Simulation summary

wurtzite GaN (P63mc), Al on Ga's site next to Mn on Ga's site, charge +1, spin 3/2, about C1 symmetry, nucleus: Ga with 4 N at 1.93 to 2.00 Å, 3.21 Å from the atom with the most spin; HSE06 (remark: the isotropic part lacks core polarization); gallium-69 hyperfine parameter along the principal axis of weakest coupling: 20.8 MHz; intermediate-magnitude principal value of the ⁶⁹Ga hyperfine tensor: 21.0 MHz; principal value of A(⁶⁹Ga) with the greatest magnitude: 25.3 MHz
beta-gallia (C2/m, no. 12), lithium-fluorine pair (LiGa–FO), charge 0, spin 1/2, on the Ga site with 4 O at a mean 1.84 Å and the O site with 3 Ga at a mean 1.91 Å, about C1 symmetry, nucleus: Ga with 6 O at 1.92 to 2.08 Å, 2.02 Å from the atom with the most spin; HSE06 (remark: the isotropic part lacks core polarization); gallium-69 hyperfine parameter along the principal axis of weakest coupling: -54.4 MHz; intermediate-magnitude principal value of the ⁶⁹Ga hyperfine tensor: -55.1 MHz; principal value of A(⁶⁹Ga) with the greatest magnitude: -56.0 MHz
zinc-blende GaP (F-43m), Zn on Ga's site next to a vacancy of P, charge +1, spin 1/2, about C3v symmetry, nucleus: Ga with 3 P at 2.32 Å, with the most spin, mean of 3 alike; HSE06 (remark: this charge is never the stable one; the isotropic part lacks core polarization); gallium-69 hyperfine parameter along the principal axis of weakest coupling: 88.6 MHz; intermediate-magnitude principal value of the ⁶⁹Ga hyperfine tensor: 89.3 MHz; principal value of A(⁶⁹Ga) with the greatest magnitude: 197 MHz